Simulation summary

We ran SCAN on FeCoB (Ima2) and found that its N(E) within ~0.4 eV of E_F is 0.514 states/eV per atom, its spin polarisation in the vicinity of the Fermi level is -53.56 % and its maximum spin magnetic moment on a single atom is 2.540 Bohr magnetons.
When orthorhombic NbVSe₅ (Pnma, #62) is calculated with vdW-DF2, the N(E) within ~0.4 eV of E_F is 0.451 states/eV per atom.
When Al3Co4Si4 (I-43m) (on the lattice of Mg3Co4Si4) is calculated with LDA, the N(E) within ~0.4 eV of E_F is 0.427 states/eV per atom.
We ran BEEF-vdW on orthorhombic Pt₃Au₆ZnHg₂ (Cmm2, #35) and found that its N(E) within ~0.4 eV of E_F is 0.332 states/eV per atom and its ΔE_mix vs. P4mm PtAu₂Zn and P4mm PtAu₂Hg is 13.40 meV/atom.
We ran N12 on monoclinic Y₂InP (C2/m, #12) and found that its N(E) within ~0.4 eV of E_F is 0.516 states/eV per atom.
We ran r2SCAN+rVV10 on monoclinic CoIr₃Ni (Cm, #8) and found that its N(E) within ~0.4 eV of E_F is 1.043 states/eV per atom, its spin polarisation in the vicinity of the Fermi level is -14.28 % and its maximum spin magnetic moment on a single atom is 1.914 Bohr magnetons.
When cubic Sc₄Ru₃Ir (Im3̄m, #229) is calculated with revTPSS, the N(E) within ~0.4 eV of E_F is 0.740 states/eV per atom.
When Sc6Bi2SbS3 (C2/m) (+1.6% uniaxial strain along [010], other dimensions held) is calculated with HISS, the N(E) within ~0.4 eV of E_F is 0.363 states/eV per atom, the E_strained − E_unstrained is 2.445 meV/atom and the tension-positive uniaxial stress is 2.187 GPa.